First-principles data

PBEsol ΔSCF on r2SCAN+rVV10 geometries predicts that a P atom (bonded to 3 H, and to Hf of the surface) of intact adsorbed PH3 on bare monoclinic HfO2(001) (coverage 0.95 per nm²) (remark: its lab check passed, but had no case like this; the surface is metastable, as it has a lower form) has a P 2p3/2 binding energy (referenced to the vacuum level of the adsorbate-free surface, calibrated to one measured line) of 136.92 eV.
GGA-PBEsol gives an isolated Hf adatom on W(211) (remark: the same calculation in r2SCAN+rVV10 missed its lab check on barriers) an adatom migration barrier for hopping in the most favourable direction of 0.579 eV, a surface migration energy by the hopping mechanism, second easiest direction of 2.876 eV and a surface exchange barrier of 2.204 eV.